{"compound": "L12 CrPd3", "space_group": "Pm-3m", "system": "-0.5% uniaxial strain along [001]", "method": "PET-OMat-S (machine-learned potential)", "ω_max(Γ) of the simulation cell [1/cm]": 245.8, "strain energy [meV per atom]": 0.148, "uniaxial tensile stress (negative in compression) [GPa]": -0.601}